- monoclinic Ba8O14Zr3 [P2/c, No. 13]: HSE calculated band gap 4.48 eV